DFT results

With r2SCAN+U, we obtain for monoclinic CuIrMg2O6 (space group #14) a largest magnetic moment from the spin density integrated over an atomic sphere of 1.03 Bohr magnetons, an average spin splitting in the highest 1 eV of occupied states of 0.074 eV, a splitting between spin-up and spin-down bands averaged over the bottom 1 eV of empty states of 0.043 eV and an E(best non-AM order) − E(best AM order) of 7.1 meV per magnetic atom. With DFT (r2SCAN), we obtain for tetragonal Co2Ge2Th (space group #139) an EFG tensor eigenvalue V_zz for Th of -13.9 ×10²¹ V/m², a Th quadrupolar asymmetry parameter η_Q of 0.00, an absolute value of eQV_zz/h at the thorium nucleus of 1042 MHz, a highest NQR transition frequency for Th of 313 MHz, an EFG tensor eigenvalue V_zz for Co of -3.13 ×10²¹ V/m² and a Co quadrupolar asymmetry parameter η_Q of 0.00. Calculations on monoclinic O4TiV (space group #14) with r2SCAN+U yield an elastic constant C44 of 168 GPa, an elastic constant C55 of 105 GPa, an elastic constant C66 of 210 GPa, an elastic constant C15 of 37.8 GPa, an elastic constant C25 of -13.1 GPa and an elastic constant C35 of 9.5 GPa. Calculations on monoclinic La5Pt (space group #8) with DFT (r2SCAN) yield a product of resistivity and electron mean free path along the least favourable axis of 57.4 ×10⁻¹⁶ Ω m² and a transport spin polarization of -4 %. With r2SCAN shifted to the HSE06 gap, we obtain for rhombohedral Ba6O15Rh5 (space group #155) a long-wavelength refractive index of 2.66, an optical dielectric constant of 7.08, a zero-frequency electronic birefringence Δn(0) of 1.186, a birefringence value (Δn) at λ = 589 nm of 0.094, a direct-transition absorption onset at α = 1 × 10⁴ cm⁻¹ of 1.64 eV and a theoretical absorption onset energy minus bandgap of 0.09 eV. With r2SCAN+rVV10, we obtain for tetragonal Al2MnTe4 (space group #111) a B_0 of 36 GPa. Calculations on trigonal NiO6TiW (space group #163) with r2SCAN+U yield an electron effective mass of 3.40 m0. Calculations on orthorhombic AgMnSe4Sn (space group #74) with DFT (r2SCAN) yield a shortest Ag–Se distance of 2.56 Å, a shortest Mn–Se distance of 2.60 Å and a shortest Sn–Se distance of 2.69 Å.